Calculated properties

| Compound | Space group | Theory | Remark | Result |
|---|---|---|---|---|
| NbOCl2Br | C2/m | rVV10 | doubtful | hole effective mass m_h* harmonically averaged over directions 3.722 m_0 |
| BBrClI | P2_1/m, monoclinic | DFT-LDA | - | mean atomic volume 28.7 Å^3/atom |
| Li2ZnSiS4 | I-4 | r²SCAN | - | static k value 7.1 |
| barium magnesium hafnium selenide (BaMgHfSe4) | P4/nbm, tetragonal | r²SCAN | - | formation energy from the elements -1.69 eV/atom |